DFT results

ωB97X-D3(BJ) predicts that the Si(CH₃)₄ + SiH₄ → CH₃Si(CH₃)₂SiH₃ + CH₄ silylation transition state in the gas phase (on the singlet potential energy surface) has a Si-C distance (breaking bond) of 2.23 Å, a Si-C Mayer bond order (breaking bond) of 0.49, a H-Si distance (breaking bond) of 2.08 Å, a H-Si Mayer bond order (breaking bond) of 0.29, a Si-Si distance (forming bond) of 2.84 Å and a Si-Si Mayer bond order (forming bond) of 0.44.

DFT-PBEsol gives gallium-doped wurtzite Al₀.₇₅Sc₀.₂₅N (25% of cation sites) (0 GPa, Al₂₄Sc₁₂Ga₁₂N₄₈ quasirandom supercell, single configuration, one polar domain) (remark: not checked against measurements) an elastic constant C11 of 303 GPa, an elastic constant C12 of 141 GPa, an elastic constant C13 of 123 GPa, an elastic constant C33 of 243 GPa and an elastic constant C44 of 89 GPa.

optB88-vdW//r2SCAN+rVV10 predicts that the reaction BuNH2 → C4H10N* + H* (by N-H scission; BuNH2 = butylamine) on a-Al₂O₃ (7.2 OH/nm²) (surface cell area 1.11 nm²) (remark: r2SCAN+rVV10 missed its lab check on barriers; one patch of a glass that a learned potential made; the slab has a lower form) has an activation barrier (from the adsorbed state) of 1.32 eV and a transition-state energy (relative to the separated reactants) of -0.46 eV.

harmonic transition-state theory on r2SCAN+rVV10//rev-vdW-DF2 gives the reaction SiHOC(CH3)(CHC(CH3)(O))* → acac* + SiH* on Ru(10-11) (acac: acetylacetonate) (remark: the same calculation in rev-vdW-DF2 missed its lab check on barriers) a log10 of the forward rate constant in s⁻¹ (200 °C) of 9.0, a log10 of the forward rate constant in s⁻¹ (300 °C) of 9.6, a log10 of the forward rate constant in s⁻¹ (400 °C) of 10.1 and a log10 of the backward rate constant in s⁻¹ (300 °C, per site at unit coverages) of 0.1.

optB88-vdW//r2SCAN+rVV10 predicts that the reaction C5H13O2Si* + H2 → C5H14O2Si + H* at a full inhibitor layer of trimethoxy(propyl)silane (bound by Si(nPr)(OMe)3 → SiC5H13O2* + CH2O* + ½ H2; 2.0 per nm²) on bare W(110) (1.48 nm² cell) (remark: r2SCAN+rVV10 missed its lab check on layers' densities and losses; a higher saddle may lie on the way; the reference surface relaxed to a lower form) has a transition-state energy (relative to the separated reactants) of 0.05 eV and a largest barrier from a minimum on the path itself of 0.95 eV.

DFT-r2SCAN gives the nitrogen self-interstitial in beta-Si₃N₄ (net spin moment: 1 μB for charge 0, 0 μB for charge -1, metastable defect configuration for charge -1) (remark: this method missed its lab check) a transition level above valence band (0/-1) of 2.23 eV and a transition level below conduction band (0/-1) of 2.76 eV.

rev-vdW-DF2 predicts that atomic Sc adsorbed on Al/Sc-terminated Al3Sc(111) has a net Bader charge on the adsorbate of 0.86 e, a work function change on adsorption (one adsorbate per 1.16 nm²) of -0.81 eV and a highest harmonic wavenumber of the adsorbate of 213 cm-1.

RPA@PBEsol//r2SCAN+rVV10 gives aniline adsorbed on bare TiN(100) (coverage 0.86 per nm², intact) (remark: not checked against measurements; the program warned about an electronic state) an adsorption energy (negative if bound) of -1.13 eV.

PBE0-D3(BJ)/SMD//B3LYP-D4 with no outer waters predicts that the aqueous conversion of [FeCl4]⁻ (tetrahedral, sextet) to [FeCl4(H2O)]⁻ (trigonal bipyramidal, sextet) (balancing H2O in the liquid state) (remark: not checked against measurements) has a standard Gibbs energy change at 25 °C of 29.4 kJ/mol.

r2SCAN with semicore states gives an O atom (bonded to 2 Ga and 1 Zn at 1.83 to 1.96 Å) in amorphous form of InGaZnO₄ (pristine structure from quench run 8) (remark: such values missed their lab check; a learned potential made the glass) a quadrupole coupling C_Q of ¹⁷O of 4.55 MHz.

rev-vdW-DF2 predicts that Cl_ad on the Si-terminated CoSi₂(111) slab already carrying 2.7 Co adatoms per nm² (supercell area of 1.12 nm²) has a net Bader charge on the adsorbate of -0.58 e, a work function change on adsorption of 0.28 eV and a highest harmonic wavenumber of the adsorbate of 254 cm-1.

r2SCAN+rVV10 predicts that aniline adsorbed on bare (111) face of iridium (surface cell area 1.02 nm²) has a molecular adsorption energy (negative if bound) of -2.91 eV.

ωB97M-V/C-PCM//B3LYP-D4 gives Si–N bond cleavage in Si(NH₂)₃-N(CH₃)₂ (a cluster model of SiCN) by HF₂⁻ in aqueous solution (plus 3 explicit H2O, etchant conc. 1 M, proceeding associatively) (remark: this method missed its lab check) a Gibbs energy of the reactant complex relative to the separated reactants (25 °C) of 22.2 kJ/mol, a Gibbs energy of the first transition state relative to the separated reactants (Si-F forms, 25 °C) of 41.6 kJ/mol, a Gibbs energy of the intermediate relative to the separated reactants (adduct, 25 °C) of -9.4 kJ/mol, a Gibbs energy of the second transition state relative to the separated reactants (Si-N breaks, 25 °C) of 2.2 kJ/mol and a Gibbs energy of the product complex relative to the separated reactants (25 °C) of -20.4 kJ/mol.

scalar-relativistic CCSD(T) gives a pair of neutral Sc and Xe atoms in vacuum (lowest electronic state obtained, classical binary collision, repulsive part of the potential only, energy in the centre-of-mass frame) (remark: not checked against measurements) a momentum-transfer cross section (at 100 eV) of 5.18 Å², a momentum-transfer cross section (at 300 eV) of 3.03 Å², a momentum-transfer cross section (at 1000 eV) of 1.50 Å² and a momentum-transfer cross section (at 3000 eV) of 0.751 Å².

DFT-r2SCAN gives a pair made of the nitrogen interstitial and the nitrogen interstitial in monoclinic HfO₂ (most stable geometry for each charge state) (remark: not checked against measurements) a transition level above valence band (+4/+2) of 0.16 eV, a pressure coefficient of the transition level's height above the valence band (+4/+2) of 12 meV/GPa and a pressure coefficient of the transition level's depth below the conduction band (+4/+2) of -7 meV/GPa.

ωB97M-V//ωB97X-D3(BJ) predicts that the gas-phase dissociative ionization e⁻ + Ru(PhEt)(cod) → Ru(PhEt) + cod⁺ + 2 e⁻ (PhEt: ethylbenzene, cod: 1,5-cyclooctadiene) (remark: not checked against measurements; the double hybrid and the other functionals disagree) has a thermochemical threshold energy at 0 K of 12.13 eV.

RPBE on rescaled r2SCAN geometries predicts that decohesion at a (111) layer of indium atoms substituting for gold in cubic Au (Fm-3m) (Γ_In = 3.39 nm⁻² (1 per 4 primitive 2D cells), cell charge q = 0, cleaved between atomic planes spaced by 2.38 Å) (remark: not checked against measurements) has a change in the rigid work of separation per In atom (from the pure crystal's) of -0.41 eV, a peak traction (in rigid separation, estimated at r2SCAN's peak opening) of 7.80 GPa and a relative change in the peak traction (from the pure crystal's, estimated at r2SCAN's peak opening) of -20.1 %.

scalar-relativistic ωB97M-V predicts that an isolated pair of neutral Br and Tl atoms (lowest electronic state found, relative to the separate atoms) (remark: not checked against measurements) has an interaction energy (0.35 Å apart) of 9701.2 eV, an interaction energy (0.4 Å apart) of 6703.4 eV, an interaction energy (0.45 Å apart) of 4730.0 eV, an interaction energy (0.5 Å apart) of 3367.5 eV, an interaction energy (0.6 Å apart) of 1808.8 eV and an interaction energy (0.7 Å apart) of 1052.8 eV.

DD-RSH-CAM predicts that the aluminum interstitial in h-BN (P6₃/mmc) (remark: this charge state isn't settled) has a distance from the Al atom to its nearest neighbour, N (charge -2) of 1.85 Å.

RPBE on r2SCAN+rVV10 geometries gives one Au atom on free-standing pristine monolayer 1H-WSe2, at 2% biaxial tension (remark: the same calculation in r2SCAN+rVV10 missed its lab check) a binding energy (at its deepest site, against the free atom, positive if bound) of 0.26 eV and an energy relative to the free atom (at the transition state for passing through) of 3.58 eV.

r2SCAN + a Boltzmann size-effect model gives tetragonal platinum silver silicide Pt₅AgSi (P4/mmm) (monocrystalline with (110) top facet, current flow along [1-10], zero surface specularity) (remark: not checked against measurements; its bulk resistivity comes from a calculation that missed its lab check) a thin-film resistivity at 295 K (5 nm thick) of 19.9 μΩ cm, a thin-film resistivity at 295 K (10 nm thick) of 16.2 μΩ cm and a thin-film resistivity at 295 K (20 nm thick) of 14.3 μΩ cm.

HSE06 on r2SCAN geometries gives an O atom (bonded to 1 In and 3 Zn; 3.10 Å from the defect) at interstitial H (charge -1; as a hydroxyl; nearest metals In at 2.6 Å, In at 2.6 Å, Zn at 2.7 Å, In at 2.7 Å and In at 2.9 Å) in amorphous indium zinc oxide with an atomic In:Zn ratio of 1:1 (remark: such values missed their lab check; a learned potential made the glass; it may ionize in a larger cell; metals trap two of the electrons, and in HSE06 such forms are almost never as stable as charge +1; the sign means little, as η is near 1) a quadrupole coupling C_Q of ¹⁷O of -2.70 MHz.

HSE06-D3(BJ)//r2SCAN+rVV10 gives the reaction O-H* + MoO2(acac)2 → O-MoO(OH)(acac)2* (MoO2(acac)2 = bis(acetylacetonato)dioxomolybdenum) on a-TiO₂ (4.1 OH/nm²) (surface cell area 1.46 nm²) (remark: r2SCAN+rVV10 missed its lab check on barriers; a higher saddle may lie on the way; a lower path may exist; one patch of a glass that a learned potential made) a transition-state energy (relative to the separated reactants) of -0.56 eV.

scalar-relativistic r2SCAN predicts that a pair of neutral Ru and Hg atoms in vacuum (lowest electronic state found, unrestricted calculation) has an expectation value of S² (1.5 Å apart) of 2.05, an expectation value of S² (1.6 Å apart) of 2.05, an expectation value of S² (1.8 Å apart) of 2.03, an expectation value of S² (2 Å apart) of 2.02, an expectation value of S² (2.2 Å apart) of 6.03 and an expectation value of S² (2.4 Å apart) of 6.03.

DD-PBE0 predicts that self-trapped holes (a peroxide at charge +2) in amorphous In-Ga oxide (In:Ga = 2:1) (on atoms within a few Å of an O site at the top of the valence band, originally bonded to Ga at 1.88 Å, In at 2.09 Å, In at 2.55 Å, Fermi level at the conduction band minimum, against the perfect film) (remark: a learned potential made the glass; not checked against measurements, and a related check on crystals missed; one site in one model) has a formation energy (charge +2) of 2.97 eV.

DFT-r2SCAN predicts that a pair made of a boron atom occupying a gallium lattice site and a magnesium atom occupying a gallium lattice site in gallium nitride GaN (charge -1, C1 symmetry, local vibrational mode: the 3rd highest of 8) (remark: may lie within the host's longitudinal optical band) has an angle of the motion from the c axis (for the defect's B) of 61 degrees.

ωB97M-V//ωB97X-D3(BJ) gives gaseous Se(SiMe3)2 (name: bis(trimethylsilyl)selenium) (remark: not checked against measurements; the ion is at best metastable) an adiabatic electron affinity of -0.74 eV and an anion vertical detachment energy of 1.55 eV.

TASK on r2SCAN geometries predicts that Si3Ge (P-4m2) with Te on 6.25% of the Ge sites (7.5×10²⁰ cm⁻³) (ordered alloy, periodic array of neutral dopants, at the undoped r2SCAN lattice, no spin-orbit coupling) (remark: the same calculation in HSE06 missed its lab check) has a calculated change in the band gap (undoped host with as many electrons in jellium) of -0.044 eV.

r2SCAN + Kubo-Greenwood on PBEsol geometries predicts that V randomly substituted for Si in hexagonal vanadium silicide VSi₂ (P6₂22) (concentration 18% on the silicon sublattice, 12.2 per 100 sites overall, frozen ions, orientationally averaged) (remark: not checked against measurements; the host has few or slow carriers, so it may be off severalfold) has a residual resistivity of 209 μΩ cm and a residual resistivity per defect concentration of 17 μΩ cm per % of sites.

HISS gives interstitial O in amorphous In-Ga-Zn oxide (In:Ga:Zn = 1:1:2) (at a site where it rests at charge 0 as a peroxide ion, with O bonded to Zn at 1.98 Å, In at 2.30 Å, In at 2.33 Å, and O bonded to Zn at 2.05 Å, Zn at 2.30 Å, Fermi level at the conduction band minimum, against ½O2) (remark: a learned potential made the glass; not checked against measurements, and a related check on crystals missed; one site in one model) a formation energy (charge 0) of 0.90 eV and a formation energy (charge -2) of -2.61 eV.

DD-r2SCAN gives a tellurium atom occupying an oxygen lattice site in β-Ga₂O₃ (oxygen site having 3 gallium neighbours, mean distance 1.91 Å, excess of spin-up over spin-down worth 0 μB at charge +4 and 1 μB at charge +3) (remark: the same atoms are lower as another defect; a lower electronic state was found; one charge is never the lowest (negative U); an unsure charge correction; such values missed their lab check) a relaxation energy (charge +4, from the geometry of charge +3) of 2.11 eV.

transition-state theory on r2SCAN+rVV10 gives (benzene)(1,3-cyclohexadiene)ruthenium adsorbed on a full inhibitor layer of bis(dimethylamino)dimethylsilane (bound by SiMe2(NMe2)2 + H* → SiC4H12N* + C2H7N; 0.7 per nm²) on amorphous SiO₂ with a methylated surface, used as a model of SiOCH, having 2.8 Si-CH₃ and 1.4 OH per square nanometer (1.45 nm² surface unit cell, gas-phase pressure of 10 Pa) (remark: not checked against measurements; one patch of a glass that a learned potential made; the slab may have a lower form; with estimated vibrations) a log10 of the equilibrium fractional coverage by the intact molecule, ignoring reactions (250 °C) of -8.4.